Calculated properties

crystal	symmetry	functional	result
LuSI	R-3m	r2SCAN, averaged at 300 K	average effective mass of holes 0.80 m0
SrZrN2	R-3m	r2SCAN+rVV10, averaged at 300 K	average effective mass of holes 0.54 m0
CsMnSb	P4/nmm	r2SCAN+rVV10, averaged at 300 K	average effective mass of holes 0.85 m0
BaSe2	I4/mcm	r2SCAN+rVV10, averaged at 300 K	average effective mass of holes 0.55 m0
BaAg2MgV2O8	P-3	r2SCAN, averaged at 300 K	average effective mass of holes 3.06 m0
LiZn4P3	Cm	r2SCAN, averaged at 300 K	average effective mass of holes 0.38 m0
BaGaSbO	Pmc21	r2SCAN, averaged at 300 K	average effective mass of holes 0.27 m0
InCrF4	P4/mmm	r2SCAN, averaged at 300 K	average effective mass of holes 3.46 m0
CdAl2Se4	Fd-3m	a calculation of effective masses (r2SCAN on HSE06's structure, without spin-orbit coupling)	average effective mass of holes 0.64 m0; conduction-band density of states effective mass 0.12 m0; smallest principal value of the conduction-band effective mass tensor 0.13 m0; electron effective mass in the heaviest direction 0.13 m0; CB to CB+1 separation ΔE at the CBM k-point 0.23 eV; hole density-of-states effective mass 5.24 m0
Zn2AlSbSe2	Imm2	a calculation of effective masses (r2SCAN on HSE06's structure, without spin-orbit coupling)	average effective mass of holes 0.37 m0; conduction-band density of states effective mass 0.13 m0; smallest principal value of the conduction-band effective mass tensor 0.13 m0; electron effective mass in the heaviest direction 0.15 m0; CB to CB+1 separation ΔE at the CBM k-point 1.76 eV; hole density-of-states effective mass 1.72 m0
SrHBr	P4/nmm	r2SCAN+rVV10, averaged at 300 K	average effective mass of holes 0.92 m0
minium (Pb3O4)	-	r2SCAN, averaged at 300 K	average effective mass of holes 1.66 m0
TlPbSeCl	P4/mmm	r2SCAN+rVV10, averaged at 300 K	average effective mass of holes 0.25 m0
wurtzite BeS	-	a calculation of effective masses (r2SCAN on HSE06's structure, without spin-orbit coupling)	average effective mass of holes 0.97 m0; conduction-band density of states effective mass 0.68 m0; smallest principal value of the conduction-band effective mass tensor 0.30 m0; electron effective mass in the heaviest direction 0.51 m0; CB to CB+1 separation ΔE at the CBM k-point 5.00 eV; hole density-of-states effective mass 1.57 m0
CuCd2I5	Cmcm	r2SCAN+rVV10, averaged at 300 K	average effective mass of holes 1.67 m0
Rb2LiInI6	Fm-3m	r2SCAN+rVV10, averaged at 300 K	average effective mass of holes 1.12 m0
In3AsSe3	Pmm2	r2SCAN+rVV10, averaged at 300 K	average effective mass of holes 0.90 m0
Sr2BeO3	Cmce	r2SCAN, averaged at 300 K	average effective mass of holes 2.16 m0
Ca3SnS4	Pm-3m	r2SCAN+rVV10, averaged at 300 K	average effective mass of holes 0.02 m0
InSnSeCl	Pmn21	r2SCAN, averaged at 300 K	average effective mass of holes 0.31 m0
K2AgAsCl6	Fm-3m	r2SCAN, averaged at 300 K	average effective mass of holes 0.432 m0
Li2Mg4O5	R-3m	a calculation of effective masses (r2SCAN on HSE06's structure, without spin-orbit coupling)	average effective mass of holes 2.76 m0; conduction-band density of states effective mass 0.43 m0; smallest principal value of the conduction-band effective mass tensor 0.43 m0; electron effective mass in the heaviest direction 0.44 m0; CB to CB+1 separation ΔE at the CBM k-point 1.54 eV; hole density-of-states effective mass 5.28 m0
AgSeF5	P4	r2SCAN, averaged at 300 K	average effective mass of holes 1.22 m0
Cu2SiSe3	Cc	a calculation of effective masses (r2SCAN on HSE06's structure, without spin-orbit coupling)	average effective mass of holes 0.73 m0; conduction-band density of states effective mass 0.14 m0; smallest principal value of the conduction-band effective mass tensor 0.12 m0; electron effective mass in the heaviest direction 0.18 m0; CB to CB+1 separation ΔE at the CBM k-point 0.88 eV; hole density-of-states effective mass 1.65 m0